Simulation summary

reaction TiF4* → TiF3* + F* on Al-terminated γ-TiAl(110) precovered with 8.8 H per nm², 1.37 nm² surface supercell by rev-vdW-DF2 -> Ti–F distance in the transition state, breaking bond 3.29 angstrom, magnitude of the imaginary frequency at the transition state in the rigid-slab approximation 167 cm-1, net Bader charge on the adsorbate in the activated complex -2.30 e, E<sub>ZPE</sub>(TS) − E<sub>ZPE</sub>(IS) -0.04 eV